DFT results

Formula	Symmetry	Case	Theory	Remark	Result
Zr8FeNi3	P422	-	HSE06 hybrid DFT	-	V/N 18.4 Å³ per atom
W2CrSi2C5	P3m1, No. 156	lattice parameters set to W2HfSi2C5 values	HSE12	-	calculated VBM–CBM gap 0.00 eV
CaMg2Te3	Cmcm, No. 63	-	GGA-PBEsol	-	hole effective mass (harmonic mean over directions) 0.304 mₑ; isotropic shear modulus μ (Hill approximation) 9.48 GPa; VRH Young's modulus 26.15 GPa; highest Gamma-point phonon wavenumber of the calculated cell 247.5 cm-1; Poisson's ratio νH in the Hill approximation 0.379; polycrystalline longitudinal sound velocity 3.539 km/s
Sc4PdNi2Cu	R-3m, No. 166	shear strain of +4.5% between the [0001] and [1-100] directions	r2SCAN+SOC	-	D(E) averaged from about 0.2 eV below to about 0.2 eV above EF 0.636 states/eV per atom; energy relative to the unstrained structure 5.092 meV/atom; tangential stress 2.150 GPa
CdGa2SnAs4	I-42m, No. 121	-	LAK	doubtful: it includes the strain energy of another functional's geometry	formation enthalpy -0.31 eV atom⁻¹
HgSiN2	I-42d, No. 122	-	PET-OMAD-S (machine-learned potential)	without LO-TO splitting	ω_max(Γ) 887 cm-1
TiTaNb2Mo4	R-3m, No. 166	-	r2SCAN meta-GGA	-	room-temperature resistivity 13.2 uOhm cm
Sc2Cd	Cmcm	-	PET-OMat-S (machine-learned potential)	-	V/N 23.0 Å³ per atom
ordered Ga0.75Al0.25P	R3m, No. 160	-1.6% uniaxial strain parallel to [0001]	GGA-PBEsol	-	lattice parameter along the a axis 3.862 angstrom; length of lattice vector c 37.11 angstrom; volumetric mass density 3.741 g/cm³; average nearest-neighbour interatomic distance 2.339 angstrom; distance from aluminum to the closest atom in its first coordination shell 2.344 angstrom; longest Al bond length in the first coordination shell 2.354 angstrom
Fe4Al3Si	P4/mmm, No. 123	-	GGA-PBEsol	-	bulk modulus B0 206 GPa
Cd2HgSeS2	Imm2, No. 44	-	PBEsol+D3(BJ)	-	V/N 25.6 Å³ per atom
Ge2Si5C	Pmm2, No. 25	-	HISS	doubtful	calculated minimum direct band gap 0.597 eV
LuSb2O4Cl	P4/mmm, No. 123	ε_biax = +1.6% in the (100) plane	r2SCAN+D3(BJ)	-	min. optical phonon freq. at Γ (imag. as negative) 68.08 cm-1; one-third of the trace of the high-frequency dielectric tensor 5.478; directionally averaged long-wavelength refractive index 2.341
Ba2Cu2STeSe	Cm, No. 8	ε_biax = +1% in the (001) plane	PET-MAD-S 1.6 (machine-learned potential)	without LO-TO splitting	ω_max(Γ) 260 cm-1
ordered HgS0.75Te0.25	R3m, No. 160	-	r2SCAN meta-GGA	-	volumetric mass density 7.538 g/cm³; average nearest-neighbour interatomic distance 2.593 angstrom; lattice parameter along the a axis 4.300 angstrom; length of lattice vector c 42.35 angstrom; mean Hg-site bond distance (CN = 4) 2.643 angstrom
SeS2 (selenium disulfide)	C2, No. 5	+1.5% uniaxial strain parallel to [010]	r2SCAN+D3(BJ)	doubtful: two programs disagree under rev-vdW-DF2	b-axis lattice constant 4.401 angstrom
PdPt5Ag2	Immm	+1.6% uniaxial strain along [001]	GGA-PBEsol	without LO-TO splitting	ω_max(Γ) 220 cm-1
Cu4ZnAl	C2/m, No. 12	-	GGA-PBEsol	-	bulk modulus B0 146 GPa
Ba2FeO2F2	I4/mmm, No. 139	-	r2SCAN-L	doubtful: it includes the strain energy of another functional's geometry	formation enthalpy -2.86 eV atom⁻¹
B5PAs2Sb2	Imm2, No. 44	-	optPBE-vdW	-	me* 0.39 mₑ
LaMo2Si2C	P4/mmm, No. 123	-	r2SCAN meta-GGA	-	V/N 16.4 Å³ per atom
Sc6As3Te2Se	C2/m	-	r2SCAN meta-GGA	-	formation enthalpy -1.60 eV atom⁻¹
Li3OI	Pm-3m	-	GGA-PBEsol	-	calculated minimum direct band gap 3.933 eV
Cs2PbSb2	Ibam, No. 72	-	HISS	-	calculated minimum direct band gap 1.176 eV